Crystal; Case; Functional; Nitrogen–silicon bond distance in the defect center [Å]
sapphire (Al₂O₃); N–Si complex (N(O)–Si(Al)), charge state -2, C1 symmetry; RPBE at r2SCAN's lattice; 1.695